r2SCAN+rVV10 predicts that the ligand transfer F* + Hhfac → hfac* + HF, which hands hfac to the added Al atom (originally bonded to 5 F) on α-AlF3(01-12) with an added AlF3 monomer (1.92 nm² supercell) (remark: not checked against measurements) has an adsorption energy before reaction (negative if bound) of -1.88 eV, an energy of the adsorbed products relative to the separated reactants, before desorption of 0.17 eV and a ΔE_rxn (separated reactants → separated products, lowest-energy surface configuration found) of -0.66 eV. HSE06 ΔSCF on r2SCAN+rVV10 geometries predicts that an N atom (in C6H14N; bonded to 2 C, and to Ge of the surface) of the adsorbed product of the step Ge-H* + SiH3(NiPr2) → Ge-NiPr2* + SiH4 on H-covered Ge(100)-p(2×1) with all dimers doubly occupied (one H per dimer Ge) (θ = 0.78 nm⁻²) (remark: the product may have lower forms) has a N 1s core-level binding energy (CLBE, from the surface's pre-adsorption vacuum level, aligned to one measured peak) of 402.04 eV.